According to PBEsol, Ni substituting for Ru (site 1 of 4) in Ta3NbRu4 (P4/mmm) (Ni doping level: 12.5%) has a density of states within about 0.4 eV of the Fermi energy of 0.878 states/eV per atom.

At the r2SCAN level, Hf6Zn5CoN2 (R-3m) (far configuration) shows a density of states within about 0.4 eV of the Fermi energy of 0.502 states/eV per atom and an E(pair) − E(isolated defects) of -0.158 eV.